{"compound": "LaCuTe", "space_group": "P4/nmm", "method": "HISS", "volume [Å³ per atom]": 28}
{"compound": "monoclinic K2CuF2Br2", "space_group": "C2/m, #12", "method": "HISS", "lowest optical phonon at the zone centre (negative if imaginary) [cm⁻¹]": -46.09}
{"compound": "hexagonal ZnTiO3", "system": "+0.75% uniaxial strain along [0001]", "method": "PBEsol", "energy relative to the unstrained cell [meV/atom]": 0.371, "uniaxial stress, positive in tension [GPa]": 1.555}
{"compound": "L12 AlCu3", "space_group": "Pm-3m, #221", "measured": "AlCu3 (phase not stated): formation enthalpy -16.8 kcal/mol, or -0.182 eV/atom (298 K)", "method": "rSCAN", "energy of formation [eV per atom]": -0.2}